According to DFT-r2SCAN, GeRuSe (Pmn2₁, No. 31) has a second-order elastic constant C44 of 125 GPa, a second-order elastic constant C55 of 65.9 GPa and a second-order elastic constant C66 of 112 GPa.
At the r²SCAN+rVV10 level, barium platinum sulfide (BaPtS₆) (P1̄, No. 2) shows a second-order elastic constant C45 of -3.4 GPa, a second-order elastic constant C46 of -0.1 GPa and a second-order elastic constant C56 of 0.0 GPa.
According to r²SCAN+rVV10, the La-Mg-Bi compound LaMg₃Bi₃ (R3̄, No. 148) has a second-order elastic constant C15 of -5.2 GPa.
According to DFT-r2SCAN, MoSb₂O₆ (P1̄, No. 2) has a second-order elastic constant C11 of 85.7 GPa, a second-order elastic constant C12 of 25.9 GPa, a second-order elastic constant C13 of 21.7 GPa, a second-order elastic constant C22 of 84.0 GPa, a second-order elastic constant C23 of 26.8 GPa and a second-order elastic constant C33 of 119 GPa.
At the DFT-r2SCAN level, barium palladium tin silicide (BaPdSnSi₂) (I4mm, No. 107) shows a second-order elastic constant C11 of 121 GPa, a second-order elastic constant C12 of 55.6 GPa, a second-order elastic constant C13 of 49.8 GPa, a second-order elastic constant C33 of 113 GPa, a second-order elastic constant C44 of 46.1 GPa and a second-order elastic constant C66 of 38.0 GPa.
At the DFT-r2SCAN level, the Ca-Ni-Sn compound Ca₂NiSn₂ (C2/m, No. 12) shows a second-order elastic constant C46 of 2.8 GPa.
According to DFT-r2SCAN, Np₂O₅ (neptunium pentoxide) (C2/c, No. 15) has a second-order elastic constant C46 of -17.9 GPa.
At the r²SCAN+U level, Zn₃Fe₃(AsO₄)₄ (P2₁/c, No. 14) shows a second-order elastic constant C46 of -5.7 GPa.
At the DFT-r2SCAN level, calcium gallium arsenide (Ca₅Ga₂As₆) (Pbam, No. 55) shows a second-order elastic constant C11 of 113 GPa, a second-order elastic constant C12 of 22.8 GPa, a second-order elastic constant C13 of 24.0 GPa, a second-order elastic constant C22 of 102 GPa, a second-order elastic constant C23 of 31.1 GPa and a second-order elastic constant C33 of 120 GPa.
At the DFT-r2SCAN level, the Ta-Nb-W compound Ta₄NbW₃ (Pmmm, No. 47) shows a second-order elastic constant C11 of 341 GPa, a second-order elastic constant C12 of 188 GPa, a second-order elastic constant C13 of 183 GPa, a second-order elastic constant C22 of 319 GPa, a second-order elastic constant C23 of 207 GPa and a second-order elastic constant C33 of 322 GPa.
At the r²SCAN+U+rVV10 level, CsMnI3 (P63/mmc) shows a second-order elastic constant C11 of 30.6 GPa, a second-order elastic constant C12 of 10.3 GPa, a second-order elastic constant C13 of 6.0 GPa, a second-order elastic constant C33 of 34.9 GPa and a second-order elastic constant C44 of 1.6 GPa.
According to r²SCAN+U, Co3Ti(PO4)4 (Pm) has a second-order elastic constant C11 of 131 GPa, a second-order elastic constant C12 of 9.5 GPa, a second-order elastic constant C13 of 51.3 GPa, a second-order elastic constant C22 of 154 GPa, a second-order elastic constant C23 of 8.8 GPa and a second-order elastic constant C33 of 154 GPa.
According to DFT-r2SCAN, niobium gold gallium carbide (Nb₄AuGaC₂) (P6̄m2, No. 187) has a second-order elastic constant C11 of 331 GPa, a second-order elastic constant C12 of 116 GPa, a second-order elastic constant C13 of 148 GPa, a second-order elastic constant C33 of 309 GPa and a second-order elastic constant C44 of 106 GPa.
According to DFT-r2SCAN, Y₂SiAs (Cmcm, No. 63) has a second-order elastic constant C11 of 163 GPa, a second-order elastic constant C12 of 43.7 GPa, a second-order elastic constant C13 of 65.5 GPa, a second-order elastic constant C22 of 157 GPa, a second-order elastic constant C23 of 27.8 GPa and a second-order elastic constant C33 of 162 GPa.
According to DFT-r2SCAN, lanthanum scandium aluminum oxide (La₃ScAl₂O₉) (P3̄m1, No. 164) has a second-order elastic constant C11 of 356 GPa, a second-order elastic constant C12 of 124 GPa, a second-order elastic constant C13 of 110 GPa, a second-order elastic constant C33 of 347 GPa, a second-order elastic constant C44 of 120 GPa and a second-order elastic constant C14 of 2.3 GPa.
At the r²SCAN+rVV10 level, barium yttrium selenide (Ba₂Y₃Se₆) (C2/m, No. 12) shows a second-order elastic constant C46 of 14.2 GPa.